Calculated properties

Crystal, Space group, System, Theory, N(E) within ~0.4 eV of E_F [states/eV per atom]
Zr4CuC2N, R-3m, "neutral zirconium vacancy (V_{Zr}) (3-fold site), 32 atoms per supercell", DFT-PBEsol, 0.486